Task: estimate the vdW-DF2 result for ScAlCO in P63mc.
Answer: heat of formation -2.02 eV per atom

Q: What does DFT (PBEsol) give for AlGaB2N4 in No. 38?
A: The calculated bandgap is 2.99 eV.